The Fe_{Ge} defect (6-fold site) in CaGe2O5 in Pbam (sublattice concentration 1/8) was studied in DFT (r2SCAN) (remark: doubtful), where its total magnetic moment per cell equals 4 Bohr magnetons and its maximum site-projected spin moment equals 3.359 Bohr magnetons.

Within DFT-PBEsol, the Lu_{Ca} defect in Na3Ca3AlSb4 in P63mc (sublattice concentration 1/12) (remark: doubtful) is found to have a total magnetic moment per cell of 0.500 Bohr magnetons and a maximum site-projected spin moment of 0.075 Bohr magnetons.

Pd substituting for V in zircon-type ScVO4 in I41/amd (1 in 8) was studied in DFT (r2SCAN), where its total magnetic moment per cell equals 1 Bohr magnetons and its maximum site-projected spin moment equals 0.307 Bohr magnetons.

Within DFT (r2SCAN), a neutral Al-on-N antisite (site 2 of 4) in Y6ScAlN8 in R-3m (48-atom cell) (remark: doubtful: the moment doesn't fit the electron count, so bands are partly filled on this k-mesh) is found to have a total magnetic moment per cell of 0.743 Bohr magnetons and a maximum site-projected spin moment of 0.183 Bohr magnetons.

Within PBEsol+D3(BJ), the Vac_{La} (q = 0) defect in hexagonal LaH3O3 in P63/m (periodic cell with 28 atoms) is found to have a total magnetic moment per cell of 3 Bohr magnetons and a maximum site-projected spin moment of 0.360 Bohr magnetons.

In substituting for Sn (next to 6 S) in Hf2Sn2S7Se in P3m1 (1 in 6) was studied in rSCAN (remark: doubtful: the moment doesn't fit the electron count, so bands are partly filled on this k-mesh), where its total magnetic moment per cell equals 0.750 Bohr magnetons and its maximum site-projected spin moment equals 0.096 Bohr magnetons.

In substituting for Ta in Ta2O5 in Pmmn (12.5% In) was studied in DFT (r2SCAN) (remark: doubtful: the cell isn't fully relaxed), where its total magnetic moment per cell equals 2 Bohr magnetons and its maximum site-projected spin moment equals 0.771 Bohr magnetons.

The Na_{Sn} defect in distrontium stannate (Sr2SnO4) in P42/ncm (sublattice concentration 1/4) was studied in DFT (r2SCAN), where its total magnetic moment per cell equals 3 Bohr magnetons and its maximum site-projected spin moment equals 0.771 Bohr magnetons.

Within WC, a neutral Li vacancy (site 3 of 3) in Li3CuCl4 in R3m (32-atom cell) is found to have a total magnetic moment per cell of 0.994 Bohr magnetons and a maximum site-projected spin moment of 0.190 Bohr magnetons.

A neutral Zn vacancy in TiNi9Zn2 in P4/mmm (48-atom cell) was studied in DFT-PBEsol (remark: doubtful), where its total magnetic moment per cell equals 10.65 Bohr magnetons.

Pt substituting for Bi in rhombohedral BiFeO3 in R3c (1 in 8) was studied in HLE16, where its total magnetic moment per cell equals 1 Bohr magnetons and its maximum site-projected spin moment equals 3.898 Bohr magnetons.

P substituting for S in K2CuVS4 in Fddd (1 in 16) was studied in DFT-PBEsol, where its total magnetic moment per cell equals 1 Bohr magnetons and its maximum site-projected spin moment equals 0.254 Bohr magnetons.

The Cr_{Co} defect in Cu2CoSiO5 in C2/m (sublattice concentration 1/4) was studied in DFT (r2SCAN), where its total magnetic moment per cell equals 19 Bohr magnetons and its maximum site-projected spin moment equals 2.652 Bohr magnetons.

The P_{Ge} defect in Zr3GeO8 in I-42m (sublattice concentration 1/4) was studied in DFT (r2SCAN), where its total magnetic moment per cell equals 1 Bohr magnetons and its maximum site-projected spin moment equals 0.222 Bohr magnetons.

A neutral Nb interstitial in TaNbO5 in P2/m (28-atom cell) was studied in WC (remark: doubtful: the moment doesn't fit the electron count, so bands are partly filled on this k-mesh), where its total magnetic moment per cell equals 0.786 Bohr magnetons and its maximum site-projected spin moment equals 0.453 Bohr magnetons.

The N_{i} (q = 0) defect in InGa6AlN8 in F-43m (periodic cell with 32 atoms) was studied in EV93, where its total magnetic moment per cell equals 1 Bohr magnetons and its maximum site-projected spin moment equals 0.436 Bohr magnetons.

Within HLE16, the Co_{Zn} defect in zinc monoxide (ZnO) (sublattice concentration 1/24) is found to have a total magnetic moment per cell of 3.023 Bohr magnetons and a maximum site-projected spin moment of 2.535 Bohr magnetons.

The In_{Sr} defect in double perovskite strontium aluminum tantalate in Fm-3m (dopant: In, 25%) was studied in DFT (r2SCAN) (remark: doubtful), where its total magnetic moment per cell equals 0.375 Bohr magnetons and its maximum site-projected spin moment equals 0.123 Bohr magnetons.

The Re_{Cd} defect in stannite Cu2CdGeTe4 (sublattice concentration 1/4) was studied in DFT (r2SCAN), where its total magnetic moment per cell equals 1.086 Bohr magnetons.

Within DFT-PBEsol, the Be_{Ge} defect (site 2 of 2) in alpha-trigermanium tetranitride (sublattice concentration 1/12) (remark: doubtful: the moment doesn't fit the electron count, so bands are partly filled on this k-mesh) is found to have a total magnetic moment per cell of 1.5 Bohr magnetons and a maximum site-projected spin moment of 0.253 Bohr magnetons.

The Cd_{Tl} defect in TlHgAsS3 in Cmce (dopant: Cd, 25%) was studied in PBE0 (remark: doubtful), where its total magnetic moment per cell equals 0.500 Bohr magnetons and its maximum site-projected spin moment equals 0.167 Bohr magnetons.

Within DFT (r2SCAN), the Vac_{Pb} (q = 0) defect in CuPbF6 in P-1 (periodic cell with 32 atoms) (remark: doubtful: a missing or small moment may come from starting with too little spin, or none) is found to have a total magnetic moment per cell of 4 Bohr magnetons and a maximum site-projected spin moment of 1.089 Bohr magnetons.

The Fe_{Cd} defect in α-cadmium diphosphide (dopant: Fe, 25%) was studied in PBEsol+SOC, where its total magnetic moment per cell equals 3.998 Bohr magnetons, its maximum site-projected spin moment equals 3.128 Bohr magnetons and its largest magnitude of the atomic orbital moment μ_L equals 0.078 Bohr magnetons.

The Ga_{Mg} defect in bridgmanite (magnesium metasilicate) in Pnma (sublattice concentration 1/8) was studied in DFT (LDA), where its total magnetic moment per cell equals 0.998 Bohr magnetons and its maximum site-projected spin moment equals 0.463 Bohr magnetons.

Within DFT-PBEsol, the Cu_{Zn} defect in Mg3ZnO4 in C2/c (sublattice concentration 1/4) is found to have a total magnetic moment per cell of 1 Bohr magnetons.

The Zr_{Gd} defect in GdH2O2Cl in P21/m (sublattice concentration 1/4) was studied in hybrid DFT (HSE06), where its total magnetic moment per cell equals 22 Bohr magnetons and its maximum site-projected spin moment equals 6.957 Bohr magnetons.

The Vac_{Mn} (q = 0) defect (site 2 of 2) in MgMn2P2O8F2 in P-1 (periodic cell with 30 atoms) was studied in rMS-RPBEl, where its total magnetic moment per cell equals 3 Bohr magnetons and its maximum site-projected spin moment equals 3.635 Bohr magnetons.

The Sb_{S} defect in KNa2PO3S in Cm (sublattice concentration 1/4) was studied in DFT (r2SCAN), where its total magnetic moment per cell equals 1 Bohr magnetons and its maximum site-projected spin moment equals 0.294 Bohr magnetons.

In substituting for Hg in Mg3HgTe4 in P-43m (1 in 4) was studied in SOGGA11 (remark: doubtful), where its total magnetic moment per cell equals 0.481 Bohr magnetons and its maximum site-projected spin moment equals 0.117 Bohr magnetons.

The O_{P} defect in Ga3AlP2As2 in Cmm2 (sublattice concentration 1/8) was studied in DFT (r2SCAN), where its total magnetic moment per cell equals 1 Bohr magnetons and its maximum site-projected spin moment equals 0.186 Bohr magnetons.

Within DFT (LDA), the Rh_{Ca} defect in calcium difluoride (CaF2) in Fm-3m (sublattice concentration 1/8) is found to have a total magnetic moment per cell of 3 Bohr magnetons and a maximum site-projected spin moment of 2.364 Bohr magnetons.

A vanadium-on-Nb substitution (site 1 of 2) in NbWS4 in Cm (sublattice concentration 1/6) was studied in HISS, where its total magnetic moment per cell equals 5.887 Bohr magnetons and its maximum site-projected spin moment equals 1.722 Bohr magnetons.